{"formula": "Hf diffusion along the Σ5 (210)[001] symmetric tilt grain boundary in fcc Rh", "xc": "DFT (r2SCAN)", "remark": "this method missed its lab check; may depend on the cell's width", "diffusion barrier of the Hf_RhV_Rh pair along [001] [eV]": 1.94, "Hf interstitial(cy) migration barrier along [1-20] [eV]": 2.16}